monoclinic As2Se3 (P21/c)
functional: MACE-MPA-0+D3(BJ) (machine-learned potential)
remark: doubtful: it relaxed to a cell whose proportions differ from the given one's by over 8%
wavenumber of the lowest-lying optical phonon at the Brillouin zone centre (negative if imaginary): 10.55 1/cm

In₂AlGaTe₄ (#1)
functional: DFT-PBEsol
atomic volume: 30 Å3/atom

BeCdGeSO₃ (#1)
functional: DFT-HSE06
atomic volume: 14 Å3/atom

NiAs-type CrS (P63/mmc), on the lattice of NbS
functional: DFT-r2SCAN
magnetization M: 1.9 μB/atom

Ag2CuIn (F-43m)
functional: DFT-PBEsol
ρ × λ parallel to the c axis: 8.742 10⁻¹⁶ Ω m²

ordered Cs₀.₅Li₂.₅Bi (#156)
functional: DFT-PBEsol
atomic volume: 28 Å3/atom

ordered Si₀.₅Ge₀.₂₅Sn₀.₂₅ (#156), at 1.5 GPa
functional: optB88-vdW
density of states within about 0.2 eV of the Fermi energy: 0.126 states/eV per atom

ordered Mg₀.₅Cd₀.₅Sc (#225), on the lattice of MgSc2In
functional: DFT-PBEsol
density of states within about 0.2 eV of the Fermi energy: 1.098 states/eV per atom
mean Fermi speed: 2.250 10⁵ m/s
direction-averaged Drude plasma frequency: 2.662 eV
direction-averaged ρλ: 17.59 10⁻¹⁶ Ω m²

BaYBS₄ (#12)
functional: DFT-HSE06
computed electronic band gap: 2.6 eV

CaSc2PdPt (Cmcm)
functional: DFT-HSE06
heat of formation: -0.9 eV/atom

Zr₃Zn (#223)
functional: DFT-r2SCAN
lattice parameter a: 5.486 angstrom
D_calc: 6.820 g cm⁻³
average nearest-neighbor distance: 2.824 angstrom

TlBiF₄ (#123)
functional: DFT-r2SCAN
atomic volume: 18 Å3/atom